Calculated properties

crystal  symmetry  theory  result
Hg(NH2)Cl  Pmma  r²SCAN+rVV10  m$_{e}$*[100] 0.41 mₑ; m$_{e}$* along c 0.66 mₑ; m$_{e}$* along b 0.75 mₑ
TlBa$_{5}$I$_{4}$  #87  r²SCAN+rVV10  formation enthalpy -1.43 eV atom⁻¹
NbCrIr$_{6}$  #187  DFT-r2SCAN  absolute value of the nuclear quadrupole coupling constant of chromium 3.16 MHz; highest-frequency Cr NQR line 1.58 MHz
CoPdAs$_{6}$  #12  DFT-r2SCAN  density of states at the Fermi level 0.39 per eV per atom
Sc$_{2}$Ni$_{3}$Zn  #194  DFT-r2SCAN  Sc-site V$_{zz}$ -0.01 ×10²¹ V/m²; Ni-site V$_{zz}$ -3.34 ×10²¹ V/m²; nickel electric field gradient (EFG) asymmetry parameter 0.01; absolute value of the nuclear quadrupole coupling constant of nickel 13.1 MHz; highest-frequency Ni NQR line 6.54 MHz; Zn-site V$_{zz}$ -4.46 ×10²¹ V/m²
PaPuP$_{2}$  #166  DFT-r2SCAN  interband ε$_{2}$ at 0.5 eV 27; interband ε$_{2}$ at 0.75 eV 41; interband ε$_{2}$ at 1 eV 28; interband ε$_{2}$ at 1.25 eV 14; interband ε$_{2}$ at 1.5 eV 13; interband ε$_{2}$ at 2 eV 13
MgPd$_{4}$GaAl$_{2}$  #166  DFT-r2SCAN  reflectance dip wavelength 480 nm; R$_{min}$ at the reflectivity dip 27 %
C6H10O5  P21  r²SCAN+rVV10  average Bader charge of C 0.60 e; average Bader charge of H 0.23 e; average Bader charge of O -1.18 e